First-principles data

Within HSE06 + Boltzmann transport with a constant mean free path, ScOs₃B₄ (#63) (r2SCAN-relaxed structure, a < c < b) (remark: the same calculation in r2SCAN missed its lab check; the mean Hall coefficient's sign depends on the scattering that is assumed; so anisotropic that a polycrystal's value can lie far from the mean; numerically unsure, as it hardly conducts in one direction) is found to have an ordinary low-field Hall coefficient RH for B ∥ a at 295 K (negative for electrons) of 9.04 ×10⁻¹⁰ m³/C, a low-field ordinary Hall constant at 295 K for a field applied along the b direction (positive if hole-like) of -3.69 ×10⁻¹⁰ m³/C, an ordinary weak-field Hall coefficient at 295 K with the field along the c axis (negative for electron-like carriers) of -0.527 ×10⁻¹⁰ m³/C and a low-field ordinary Hall constant at 295 K, averaged over field directions (positive if hole-like) of 1.61 ×10⁻¹⁰ m³/C.
Within LAK + Landauer transport, W substituting for Sc at the Σ5 (210)[001] symmetric tilt grain boundary in L12 Al₃Sc (0.89 solute atoms/nm²) (remark: the same calculation in r2SCAN missed its lab check on pure metals' clean boundaries; may not be converged) is found to have a ΔRA relative to the clean boundary of 0.080 fΩ m², an ASR (area-specific resistance) of 1.64 fΩ m², a mean electron reflection probability of 48.6 % and a Landauer G/A of 0.2957 ×10¹⁵ S/m².
the gas-phase dissociative electron attachment e⁻ + SiMe(NC4H8) → SiMe⁻ + NC4H8 (ligand: pyrrolidino) was studied in ωB97M-V//ωB97X-D3(BJ) (remark: not checked against measurements), where its thermodynamic threshold energy at 0 K equals 3.32 eV.
Within HSE06 (relaxed in HSE06), a substitutional nitrogen impurity (N_O) in amorphous Ga₂O₃ (site-averaged, EF at the CBM, relative to ½N₂ and ½O₂) (remark: a learned potential made the glass; not checked against measurements, and a related check on crystals missed) is found to have a charged-state formation energy (q = +1) of 6.33 eV, a charged-state formation energy (q = 0) of 4.71 eV and a charged-state formation energy (q = -1) of 3.14 eV.
Within optB88-vdW//rev-vdW-DF2, the reaction of adsorbed SiF with adsorbed H to form adsorbed HF and adsorbed Si on Ni-terminated δ-Ni₂Si(100) (unit cell with b < a < c) (remark: the same calculation in rev-vdW-DF2 missed its lab check) is found to have an Ea relative to separately adsorbed reactants of 1.83 eV.
Within CCSD(T)//ωB97X-D3(BJ), electron-impact production of Cl⁺ from gaseous NCl with neutral N and 2 free electrons in the final state (remark: not checked against measurements) is found to have a thermodynamic threshold energy at 0 K of 15.52 eV.
Within RPBE//rev-vdW-DF2, Mo(C₆H₆)(CO)₃(a) → Mo(C₆H₆)(CO)₂(a) + CO(a) on oxygen-precovered molybdenum (110) at 11.4 O nm⁻² (cell cross-section 1.75 nm^2) (remark: this method puts whole depositions too far uphill; the layer rearranges into a higher form than its reference, and a lower one may exist; the layer has a lower arrangement that the search missed) is found to have an energy of reaction with all species adsorbed separately of -0.91 eV.
SnH₃Br → SnH₂Br + H (gas phase) was studied in CCSD(T)//ωB97X-D3(BJ) (remark: not checked against measurements), where its energy required to break the bond at T = 0 K equals 3.14 eV.
The etch step (*Si)GeHCl2 → *SiH + GeCl2(g) (GeCl2 leaving) on Si(111), with one H on each top Si atom (1.15 nm² cell) was studied in r2SCAN+rVV10, where its zero-point correction to the activation barrier equals -0.06 eV and its zero-point correction to the reaction energy (to the separated products) equals -0.04 eV.
Within r2SCAN + a Boltzmann size-effect model, C54 TiGe2 (Fddd) ((101) top surface, current in that plane and perpendicular to [10-1], single crystal with fully diffuse surfaces, with a the shortest axis and c the longest) (remark: not checked against measurements; its bulk resistivity comes from a calculation that missed its lab check) is found to have a film resistivity ρ at t = 5 nm, T = 295 K of 28.3 uOhm cm, a film resistivity ρ at t = 10 nm, T = 295 K of 21.6 uOhm cm and a film resistivity ρ at t = 20 nm, T = 295 K of 18.0 uOhm cm.
Within r²SCAN, a carbon divacancy (Vac_C–Vac_C) in 4H-silicon carbide (#186) (hk configuration on C sites, total magnetic moment 1 μ_B for q = +3 and 0 μ_B for q = +2) (remark: the pair isn't bound at some charges; such values missed their lab check) is found to have a Franck–Condon shift dFC in charge state +3, from the geometry of charge state +2 of 0.60 eV and a Franck–Condon shift dFC in charge state +2, from the geometry of charge state +3 of 0.56 eV.
gaseous SiCl3(OtBu)⁺ (doublet, cation of: (tert-butoxy)trichlorosilane) was studied in ωB97X-D3(BJ), where its center-to-ligand d_min(Si–Cl) equals 1.985 angstrom, its max. central atom-ligand distance d(Si-Cl) equals 2.006 angstrom, its distance between Si and O equals 1.704 angstrom, its smallest angle subtended at silicon by two bonded chlorine atoms equals 112 °, its largest chlorine–silicon–chlorine bond angle equals 113 ° and its minimum Cl-Si-O angle equals 104 °.
Within RPBE//rev-vdW-DF2, CH3CH2CH2CH2 adsorbed on Si-terminated ZrSi2(021) (axes c < a < b) (remark: the same calculation in rev-vdW-DF2 missed its lab check) is found to have a formation energy relative to CH₄(g) and H₂(g) of 2.72 eV.
The reaction Si-CH3 + NH3 → Si-NH2 + CH4 of one molecule with one Si-CH3 bond in methyl-terminated OSG (SiCOH) with Me/Si = 1.0 (Si₂₂C₂₂O₃₃H₆₆ cell) (one bond chosen for product stability, 1.84 Å long, coordination 3 O + 1 C at the attacked Si and 3 H + 1 Si at the leaving C, angles to the bond at that C 110°, 112°, 112°) was studied in r2SCAN+rVV10 (remark: the glass is a bond-switching model), where its change in zero-point energy on forming the prereaction complex from the gas-phase molecule and the empty glass equals 0.07 eV, its ZPE correction to the barrier measured from the separated reactants (free gas and empty glass) equals -0.04 eV and its ZPE correction to the reaction energy (relative to the free gas and the empty glass, by-product removed to the gas phase) equals 0.00 eV.
Within HSE06 on r2SCAN geometries, an O atom (bonded to 1 In and 2 Zn; 2.88 Å from the defect) at interstitial H (charge -1; as H on metal; nearest metals Zn at 1.7 Å, In at 2.0 Å, Zn at 2.5 Å, Ga at 3.1 Å and Zn at 3.1 Å) in amorphous In-Ga-Zn oxide (In:Ga:Zn = 1:1:2) (remark: such values missed their lab check; a learned potential made the glass; usually not the lowest form at this charge; the sign means little, as η is near 1) is found to have a ¹⁷O quadrupole coupling constant (C_Q) of -4.45 MHz.
The reaction AlMe3 → AlMe2* + Me* (AlMe3 = trimethylaluminium) at a full inhibitor layer of acetic acid (bound by AcOH → C2H3O2* + ½ H2; 7.4 per nm²), less one molecule per cell, on bare W(110) (1.48 nm² cell) was studied in optB88-vdW//r2SCAN+rVV10 (remark: not checked against measurements; the inhibitors move aside, over an unknown barrier), where its E(adsorbed products) − E(separated reactants) equals 1.00 eV.
An O atom (bonded to Mo) of intact adsorbed MoOCl4 on OH-terminated amorphous SiO₂ (4.1 OH nm⁻²) (coverage = 0.69/nm2) was studied in r2SCAN ΔSCF on r2SCAN+rVV10 geometries (remark: not checked against measurements; one small patch, and a learned potential made the glass; the surface is metastable, as it has a lower form), where its O 1s binding energy shift relative to O bonded to Mo in gas-phase MoOCl₄ equals -1.14 eV, its initial-state component of the O 1s binding energy shift with respect to O bound to Mo in gaseous MoOCl₄ equals -0.43 eV and its screening contribution to the O 1s binding energy shift with respect to O bound to Mo in gaseous MoOCl₄ equals -0.71 eV.
monoclinic (P21/c) ZrO2 with La on 6.25% of the cation sites and H on 3.12% of the anion sites (stress-free, one quasi-random Zr30La2O62H2 cell) was studied in HSE06, where its orientationally averaged static dielectric constant, clamped cell equals 20.0, its ε_min^S (static, smallest principal value) equals 16.9, its median principal value of the static relative permittivity tensor, constant strain equals 20.9 and its largest principal static dielectric constant at fixed strain equals 22.2.
the elementary step CH₃CCH₂* → CH₃CCH* + H* at the Ni/Si-terminated (111) surface of NiSi was studied in harmonic transition-state theory on r2SCAN+rVV10//rev-vdW-DF2 (remark: the same calculation in rev-vdW-DF2 missed its lab check on barriers), where its log10(k1/s⁻¹), forward step, T = 200 °C equals -0.3, its log10(k1/s⁻¹), forward step, T = 300 °C equals 2.2, its log10(k1/s⁻¹), forward step, T = 400 °C equals 3.9 and its log10(k_rev/s⁻¹) at 300 °C, per site at unit coverages equals 1.6.
Within a collision-limit estimate on r2SCAN-D4//PBE0-D3(BJ), the gas-phase reaction Hf(OMe)3(OtBu) → Hf(OMe)2(OtBu) + OMe (remark: not checked against measurements) is found to have a log10 of an upper bound on the high-pressure rate constant in s⁻¹ at 200 °C of -30.5, a log10 of an upper bound on the high-pressure rate constant in s⁻¹ at 300 °C of -21.6 and a log10 of an upper bound on the high-pressure rate constant in s⁻¹ at 400 °C of -15.3.
Within rev-vdW-DF2, the elementary step CH₃CH₂C(O)CHCHCHCH* + * → CH₃CH₂C(O)CCHCHCH* + H* on Co(0001) is found to have a C-H bond length in the transition state (breaking bond) of 1.67 angstrom, an imaginary frequency of the transition state (magnitude, rigid slab) of 841 1/cm, a q_Bader(ads) at the TS of -1.36 e and a zero-point energy correction to the forward activation energy of -0.16 eV.
HCl adsorbed on Si-terminated PtSi(011) (axes b < a < c) was studied in detailed balance with unit sticking on rev-vdW-DF2 (remark: this method missed its lab check on binding energies), where its log10(k_des/s⁻¹) at 200 °C equals 11.8, its log10(k_des/s⁻¹) at 300 °C equals 12.1 and its log10(k_des/s⁻¹) at 400 °C equals 12.3.
the elementary step NH₃* + I* → NH₂* + HI* on hexagonal MoSi₂(101̄1) with Si termination was studied in r2SCAN+rVV10//rev-vdW-DF2 (remark: the same calculation in rev-vdW-DF2 missed its lab check; the surface itself rearranges), where its Ea relative to separately adsorbed reactants equals 1.69 eV.
W on Hf's site in HfN (Fm-3m) was studied in RPBE on r2SCAN geometries (remark: not checked against measurements), where its dissolution energy of W with elemental bulk W and Hf as reference states equals 3.47 eV.
wurtzite AlN with Mg on 12.5% of the cation sites and Ge on 12.5% of the cation sites (stress-free, one quasi-random Al36Mg6Ge6N48 cell) was studied in r2SCAN+rVV10, where its mass density ρ equals 3.594 g/cm^3, its ω_eff,⊥ of the polar phonons (⊥ c) equals 639 1/cm and its effective polar phonon frequency along the c axis equals 593 1/cm.
the gas-phase ion-pair formation e⁻ + AlCl2(NH3) → AlCl(NH3)⁺ + Cl⁻ + e⁻ was studied in PBE0-D3(BJ)//ωB97X-D3(BJ) (remark: not checked against measurements), where its thermodynamic threshold energy at 0 K equals 7.41 eV.
Within PBE0-D3(BJ) on r2SCAN+rVV10 geometries, the reaction Si-N + H2O → Si-OH + H-N of one molecule with one Si-N bond in a-Si₄O₅N₂ (one representative 1.73 Å bond, attacked Si coordinated by 2 O and 2 N, leaving N by 3 Si at 107° and 129° to that bond) (remark: barely checked against measurements; a learned potential made the glass; other bonds change too; probably about 0.2 eV too low, to judge by coupled cluster on molecules; includes the molecule's move from another atom, where it may react more easily; the attacked bond doesn't fully break) is found to have an activation energy Ea from the lowest-energy pre-reaction state at the bond of 1.91 eV.
Within ωB97M-V/SMD//B3LYP-D4 with no outer waters, aqueous [Hg(H2O)6]²⁺ (octahedral, singlet) is found to have a q_IAO(Hg) of 1.53 e, a mean IAO partial charge on the H₂O ligands of 0.08 e and an IAO charge on the most positive H of 0.434 e.
The removal of one surface atom as CuCl(g) on Cl/Cu(111) with 6.1 Cl atoms nm⁻² adsorbed on the originally clean surface (0.66 nm^2 surface supercell) was studied in rev-vdW-DF2//r2SCAN+rVV10 (remark: not checked against measurements; an upper bound), where its energy cost of removal at the easiest site found, with any ligands abstracted from the surface equals 3.80 eV.
SiFCH₃ adsorbed on the Ru (0001) facet was studied in rev-vdW-DF2 (remark: this method missed its lab check), where its formation energy w.r.t. CH₄(g) + SiH₄(g) + HF(g) + H₂(g) equals -2.44 eV.
CH₃OH adsorbed on the Ir (211) facet was studied in RPBE//rev-vdW-DF2 (remark: the same calculation in rev-vdW-DF2 missed its lab check), where its binding energy to the surface (negative if bound) equals -0.27 eV and its formation energy (gas-phase references: CH₄, H₂O, H₂) equals 1.02 eV.
Within LDA, polar orthorhombic (Pca21) HfO2 with Sc on 6.25% of the cation sites and Nb on 6.25% of the cation sites (stress-free, one quasi-random Hf28Sc2Nb2O64 cell, single domain, axis 1 the long one and 3 along the polarization as counted from fluorite) (remark: not checked against measurements) is found to have a piezoelectric charge coefficient (d33) of -2.4 pm/V, a piezoelectric charge coefficient (d31) of -1.8 pm/V, a piezoelectric charge coefficient (d32) of -1.9 pm/V, a piezoelectric charge coefficient (d15) of -2.0 pm/V, a piezoelectric charge coefficient (d24) of 7.8 pm/V and a d33,f piezo coefficient of a clamped thin film (c-axis direction) of -3.66 pm/V.